Task: estimate the PET-MAD-S 1.6 (machine-learned potential) result for In2GaSb3 (P3m1).
Answer: elastic constant C44 20.88 GPa, Hill-averaged Poisson ratio 0.277, empirical Vickers hardness estimate 3.488 GPa, longitudinal acoustic velocity (polycrystalline average) 3.667 km s⁻¹, polycrystalline transverse sound velocity 2.036 km s⁻¹ and θD^el 210.5 K

Q: What does LDA give for Al4P3As (I-42m)?
A: The one-third of the trace of the high-frequency dielectric tensor is 8.714, the direction-averaged n(0) is 2.952 and the wavenumber of the lowest-lying optical phonon at the Brillouin zone centre (negative if imaginary) is 124.8 cm⁻¹.

Q: What does HSE06@PBE give for HfGe2SiO8 (P3)?
A: The calculated Eg (direct) is 5.423 eV.

Task: estimate the PBE+D3(BJ) result for Hf2Pt2SSe7 (P3m1) (+0.75% biaxial strain in the (0001) plane).
Answer: average volume per atom 22.4 Å^3/atom

Task: estimate the PBE result for La2ScInO6 (P21/c).
Answer: electron effective mass m* 0.59 m_e

Q: What does PBEsol give for CoNiAl2 (Pm) (+0.8% biaxial strain in the (001) plane)?
A: The maximum first-shell Co–neighbour separation r_max is 3.035 Å and the εzz (z normal to the (001) plane) is -0.437 %.

Q: What does RPBE give for manganese monoselenide (MnSe) (P63/mmc)?
A: The magnetization M is 0.00 μB per atom.

Q: What does r2SCAN+rVV10 give for AlBN2 (Cm) (+0.5% biaxial strain in the (001) plane) (remark: doubtful)?
A: The hole effective mass (harmonic mean over directions) is 0.953 m_e.

Task: estimate the PBEsol result for NaAg2Br2I (P3m1) (+2% equibiaxial strain in (11-20)).
Answer: strain energy per atom 2.278 meV atom⁻¹ and direction-averaged in-plane stress σip (positive for tension) 0.733 GPa

Q: What does PET-OMat-S (machine-learned potential) give for CoPtGeSi (P21)?
A: The enthalpy of formation is -0.31 eV/atom.

Task: estimate the PBE result for PrMnAl2Sn2 (Cmcm).
Answer: cell length a 4.443 Å, unit cell dimension b 17.64 Å and c-axis lattice parameter 6.744 Å

Task: estimate the GLLB-SC result for WMoS3Te (P3m1) (under +0.75% shear between [1-100] and [0001]).
Answer: calculated energy band gap 0.82 eV